Computed values

compound; symmetry; case; theory; remark; result
cubic C (carbon); Fd-3m, no. 227; substitutional F atom (F_C), net spin moment: 0 μB for charge +1, 1 μB for charge 0; r²SCAN + one-dimensional multiphonon theory with HSE06 coupling; such values missed their lab check badly, and real capture can be far faster; direct multiphonon-emission cross section for valence-band hole capture at 300 K, q = 0 2.8e-22 cm²
the gas-phase reaction Ir(CO)3 → Ir(CO)2 + CO; -; -; ωB97M-V//PBE0-D3(BJ); "not checked against measurements; spin-orbit coupling is treated only roughly"; "bond strength as the dissociation enthalpy at T = 298 K 114.8 kJ/mol; reaction Gibbs free energy at 298 K and 1 bar 76 kJ/mol; reaction Gibbs free energy at 500 K and 1 bar 49 kJ/mol; reaction Gibbs free energy at 700 K and 1 bar 23 kJ/mol"
Co(tmeda)(C2H4) adsorbed on Co(0001); -; tmeda: tetramethylethylenediamine; rev-vdW-DF2; -; "net atoms-in-molecules (AIM) charge of the adsorbate 0.00 e; adsorption-induced work function change at a coverage of one adsorbate per 1.33 nm² -1.93 eV; highest adsorbate normal-mode frequency (harmonic approximation) 3058 cm-1"
clean (100) surface of TiN; -; "reaction MeSO3H → O3SMe* + H* (by O-H scission, with the H going to the surface's N; MeSO3H = methanesulfonic acid), surface cell area 1.16 nm², p = 10 Pa"; transition-state theory on r²SCAN+rVV10; "this method missed its lab check on sticking probabilities; no saddle was found"; log10 of the site-normalised forward rate (s⁻¹) at 250 °C, reverse step neglected 4.4
gaseous BBr3(SMe2); -; name: tribromo(dimethyl sulfide)boron; PBE0-D3(BJ)//ωB97X-D3(BJ); "not checked against measurements; DFT may falsely share the charge between the ion's pieces"; IE_ad (cation made up of loosely associated fragments) 8.80 eV
hcp Ru(0001) / 2 atomic planes of hcp Ti(0001) / hcp Ru(0001) junction; -; bottom layer first, near-coincidence cell with 16, 13 and 16 surface unit cells, strain no more than 1.5%, twist angles between neighbouring crystals' close-packed directions θ1 = 14°, θ2 = 14°; LAK + Landauer transport; "the same calculation in r2SCAN missed its lab check on sharp joins of pure metals; an idealized interface; a layer is distorted or partly rebuilt"; "area-normalized resistance 1.12 fΩ m²; average reflection probability R 65.4 %; Landauer G/A 0.5837 ×10¹⁵ S/m²"
gaseous ZnCl(O2CH); -; name: chloro(formato)zinc; ωB97M-V without VV10//ωB97X-D3(BJ); -; μ_tot 2.51 D
OH-covered amorphous SiO2 (4.1 nm⁻²); -; etch step (*O)3Si(OH) + HF(g) + NH3(g) → (*O)2SiF(OH) + *OH + NH3(g) (HF breaking the Si-O back bond, with NH3 as the proton's relay), initial d(Si–O) = 1.60, 1.63, 1.64, 1.64 Å at one Si site, 1.45 nm² supercell; ωB97M-V//r²SCAN+rVV10 with a CCSD(T) cluster correction; "r2SCAN+rVV10 missed its lab check on barriers; a higher saddle may lie on the way; one patch of a glass that a learned potential made; one site of one small amorphous model; the saddle covers only a later part of the step; the saddle covers only part of the step; the surface is metastable, as it has a lower form"; energy barrier of the back reaction from the adsorbed products 0.71 eV
hexagonal GaN (gallium nitride); P6_3mc, no. 186; wurtzite, under hydrostatic tensile stress; r²SCAN; on a coarse k-mesh that may miss the band edges; band gap at the r2SCAN maximum stress 0.14 eV
pair of neutral Zn and Y atoms in vacuum; -; most stable electronic state found, plus sign indicates excess positive charge on the Y side; scalar-relativistic r²SCAN; -; "electric dipole moment μ(r = 1.2 Å) 5.57 D; electric dipole moment μ(r = 1.3 Å) 4.76 D; electric dipole moment μ(r = 1.4 Å) 3.95 D; electric dipole moment μ(r = 1.5 Å) 3.20 D; electric dipole moment μ(r = 1.6 Å) 2.34 D; electric dipole moment μ(r = 1.8 Å) 2.12 D"
ZrOsSi; Pnma; r2SCAN structure, axes b < a < c; LAK + Boltzmann transport with a constant relaxation time; "the same calculation in r2SCAN missed its lab check on Hall coefficients for a constant mean free path; its Fermi surface is small, so slight doping could change this greatly; it has a gap, or nearly one, in some functional, so may be no metal; a component's sign depends on the scattering that is assumed"; "normal Hall coefficient at 295 K (low field along a, negative for n-type conduction) 155 ×10⁻¹⁰ m³/C; low-field Hall coefficient R0 for H ∥ b at T = 295 K 269 ×10⁻¹⁰ m³/C; weak-field ordinary Hall constant at 295 K for a c-axis field (positive if hole-like) 6.93 ×10⁻¹⁰ m³/C; directionally averaged low-field Hall coefficient R0 at T = 295 K 144 ×10⁻¹⁰ m³/C"
otherwise clean Si(001)-2×1 with one Ge atom in the nearest top site of the same kind that isn't bonded to the site; -; "reaction GeH3* → GeH2* + H* (decomposition of an adsorbed fragment; the group's H moves to a surface Si atom that is three or more bonds from its site, and its Ge atom bonds to a surface Ge atom that is two bonds from its site) at the two atoms of one dimer (Si-GeH3 and Si-H), 2.36 nm² surface cell"; rev-vdW-DF2//r²SCAN+rVV10; "not checked against measurements; a bare dimer is flat rather than buckled in some state"; "ΔE_rxn -0.23 eV; ΔEr (product at best site found) -0.94 eV"
cubic RuAl (ruthenium aluminide); Pm-3m, no. 221; interstitial F (F_i) diffusion, P_HF = P_H2 = 1 bar, hypothetical dilute solution with compound formation suppressed; r²SCAN+rVV10 + harmonic transition-state theory on rescaled r²SCAN geometries and vibrations; "not checked against measurements; rough, as the barrier is comparable to kT"; "log10 permeability in atoms/(m·s) at 100 °C -32.5; log10 permeability in atoms/(m·s) at 400 °C -10.1; log10 permeability in atoms/(m·s) at 800 °C 0.4"
amorphous multicomponent oxide with In, Ga and Zn cations in a mole ratio of 3:1:2; -; "O atom (bonded to 3 In; 3.48 Å from the defect) at interstitial H (charge +1; as a hydroxyl; nearest metals Zn at 2.5 Å, Ga at 2.5 Å, In at 2.6 Å, In at 2.8 Å and In at 2.9 Å)"; r²SCAN; "not checked against measurements; a learned potential made the glass; without the cell's charged background, about 0.2 eV higher per unit of positive charge; with the core hole its sign may differ"; "initial-state contribution to the O 1s binding energy shift from the average over O atoms in the defect-free film -0.35 eV; ΔEB(O 1s, initial state) with respect to the same site in the defect-free cell 0.13 eV"
single Mo adatom on free-standing pristine monolayer h-BN under 6% biaxial tensile strain; -; -; r²SCAN+rVV10; "not checked against measurements; assumes that the spin changes freely"; cross-layer diffusion barrier starting at the landing site 3.45 eV
wurtzite ZnO; P63mc; N on O's site, in its lowest form at each charge; HSE06; not checked against measurements; "CTL (0/-1) referenced to the valence band edge, cell volume changed hydrostatically by -1.5% 1.418 eV; CTL (0/-1) referenced to the valence band edge, cell volume changed hydrostatically by +1.5% 1.433 eV; defect level E(0/-1) − Ev, (001) biaxial strain of -2% 1.427 eV; defect level E(0/-1) − Ev, (001) biaxial strain of +2% 1.535 eV; CTL (0/-1) from the valence band edge at -1% strain, [100] uniaxial loading, most favourable orientation 1.411 eV; CTL (0/-1) from the valence band edge at +1% strain, [100] uniaxial loading, most favourable orientation 1.427 eV"